Computed values

We ran r2SCAN+rVV10 on CsNdTe$_2$ (No. 166) and found that its theoretical density is 5.38 g/cm3 and its energy relative to competing phases is -101 meV per atom.
When BaLaIr$_4$Ge$_4$ (No. 123) is calculated with r²SCAN, the theoretical density is 11.15 g/cm3, the energy relative to competing phases is 28 meV per atom, the energy of cohesion is 5.74 eV per atom and the DOS at the Fermi level is 0.50 per eV per atom.
We ran r²SCAN on CaFe2O4-type monocalcium gallate and found that its theoretical density is 5.63 g/cm3 and its energy of cohesion is 5.18 eV per atom.
We ran r2SCAN+U on MgV$_2$O$_4$ (No. 88) and found that its theoretical density is 4.22 g/cm3 and its energy relative to competing phases is -32 meV per atom. In experiments on MgV2O4 (magnesiocoulsonite, Fd-3m), the density is 4.31 g/cm³.
We ran r²SCAN on La$_5$Sn$_3$C (No. 193) and found that its theoretical density is 6.41 g/cm3, its energy relative to competing phases is 47 meV per atom, its energy of cohesion is 4.87 eV per atom and its DOS at the Fermi level is 0.74 per eV per atom.
When DyKO2 (R-3m) is calculated with optB86b-vdW, the theoretical density is 6.09 g/cm3 and the energy relative to competing phases is -162 meV per atom. Measurements on it find a density of 6.01 g/cm³ (α-NaFeO2 type, X-ray density).
We ran r²SCAN on CaTi$_2$SnO$_6$ (No. 31) and found that its theoretical density is 4.87 g/cm3, its energy relative to competing phases is 95 meV per atom and its energy of cohesion is 6.07 eV per atom.
When Zr$_{32}$C$_{16}$O$_{12}$Cl (No. 10) (spin-paired calculation) is calculated with r²SCAN, the theoretical density is 6.76 g/cm3, the energy of cohesion is 7.25 eV per atom and the DOS at the Fermi level is 0.314 per eV per atom.
We ran LAK on Nb2Be3Si (Fmmm) and found that its theoretical density is 5.38 g/cm3 and its DOS at the Fermi level is 0.20 per eV per atom.
We ran PBEsol on LaCo$_4$B (No. 191) and found that its theoretical density is 8.58 g/cm3, its energy relative to competing phases is 33 meV per atom and its DOS at the Fermi level is 1.07 per eV per atom.
We ran r2SCAN+rVV10 on SrZn$_4$O$_5$ (No. 156) and found that its theoretical density is 5.38 g/cm3, its energy relative to competing phases is 166 meV per atom and its energy of cohesion is 4.05 eV per atom.
We ran r²SCAN on AgCuCdSiTe$_4$ (No. 82) and found that its theoretical density is 5.75 g/cm3, its energy relative to competing phases is 4 meV per atom and its energy of cohesion is 2.93 eV per atom.
When ThFeCo$_4$ (No. 187) is calculated with r²SCAN, the theoretical density is 10.03 g/cm3, the energy relative to competing phases is 90 meV per atom, the energy of cohesion is 4.97 eV per atom and the DOS at the Fermi level is 1.39 per eV per atom.
When Na2LaCu2Te4 (C2/m) is calculated with r2SCAN+rVV10, the theoretical density is 5.33 g/cm3, the energy relative to competing phases is 67 meV per atom, the energy of cohesion is 3.64 eV per atom and the DOS at the Fermi level is 0.38 per eV per atom.
We ran r2SCAN+rVV10 on La$_5$Sb$_4$I (No. 71) and found that its theoretical density is 6.28 g/cm3, its energy relative to competing phases is 18 meV per atom, its energy of cohesion is 4.88 eV per atom and its DOS at the Fermi level is 0.41 per eV per atom.
When InSb$_7$(PO$_4$)$_8$ (No. 1) (spin-paired calculation) is calculated with rev-vdW-DF2, the theoretical density is 4.39 g/cm3.
We ran r2SCAN0 on Be31CoO32 (Fmm2) and found that its theoretical density is 3.09 g/cm3 and its energy relative to competing phases is 36 meV per atom.
When OsAl (Pm-3m) is calculated with r2SCAN+rVV10, the theoretical density is 13.48 g/cm3, the energy relative to competing phases is 38 meV per atom, the energy of cohesion is 6.59 eV per atom and the DOS at the Fermi level is 0.61 per eV per atom. Experimentally, it has a density of 13.288 g/cm³ (X-ray).
When InGaTe (No. 109) is calculated with r²SCAN, the theoretical density is 5.25 g/cm3, the energy relative to competing phases is 94 meV per atom, the energy of cohesion is 2.73 eV per atom and the DOS at the Fermi level is 0.05 per eV per atom.
We ran r²SCAN on ScZn2Ge (P4/mmm) and found that its theoretical density is 6.32 g/cm3, its energy relative to competing phases is 37 meV per atom, its energy of cohesion is 3.15 eV per atom and its DOS at the Fermi level is 0.26 per eV per atom.
We ran r²SCAN on LaNiSi (No. 109) (spin-paired calculation) and found that its theoretical density is 6.12 g/cm3, its energy of cohesion is 5.15 eV per atom and its DOS at the Fermi level is 0.799 per eV per atom.
We ran r²SCAN on Y36CrW5O72 (P-1) and found that its theoretical density is 5.77 g/cm3, its energy relative to competing phases is 15 meV per atom and its energy of cohesion is 7.06 eV per atom.
We ran HSE06 on BaSr3Hf4O12 (Pm) and found that its theoretical density is 7.80 g/cm3 and its energy relative to competing phases is 9 meV per atom.
When Ta$_{11}$V$_4$ (No. 136) is calculated with r²SCAN, the theoretical density is 14.24 g/cm3, the energy relative to competing phases is 40 meV per atom, the energy of cohesion is 7.10 eV per atom and the DOS at the Fermi level is 0.79 per eV per atom.
We ran r2SCAN0 on Ca8Pt7TiF48 (R-3) and found that its theoretical density is 4.59 g/cm3 and its energy relative to competing phases is 0 meV per atom.
When Hf$_{15}$MoO$_{32}$ (No. 1) is calculated with r²SCAN, the theoretical density is 9.90 g/cm3, the energy relative to competing phases is 15 meV per atom and the energy of cohesion is 7.68 eV per atom.
We ran r2SCAN+U on PbMg$_7$(CO$_3$)$_8$ (No. 148) (spin-paired calculation) and found that its theoretical density is 3.58 g/cm3.
We ran optB88-vdW on 1T-titanium(IV) telluride (No. 164) and found that its theoretical density is 6.10 g/cm3, its energy relative to competing phases is -31 meV per atom and its DOS at the Fermi level is 0.51 per eV per atom. In experiments on it, the density is 6.24 g/cm³.
We ran r2SCAN+U on Mg$_4$Mo$_2$O$_9$ (No. 15) and found that its theoretical density is 4.51 g/cm3 and its energy relative to competing phases is 41 meV per atom.
We ran r²SCAN on YPd2In2 (P21/m) and found that its theoretical density is 8.29 g/cm3, its energy relative to competing phases is 34 meV per atom, its energy of cohesion is 4.17 eV per atom and its DOS at the Fermi level is 0.35 per eV per atom.
When Y2Pd3Al5 (Ibam) is calculated with r²SCAN, the theoretical density is 5.70 g/cm3, the energy relative to competing phases is 42 meV per atom, the energy of cohesion is 4.68 eV per atom and the DOS at the Fermi level is 0.39 per eV per atom.
When Lu$_2$Zr$_2$O$_7$ (No. 12) is calculated with r²SCAN, the theoretical density is 6.17 g/cm3, the energy relative to competing phases is 133 meV per atom and the energy of cohesion is 7.31 eV per atom.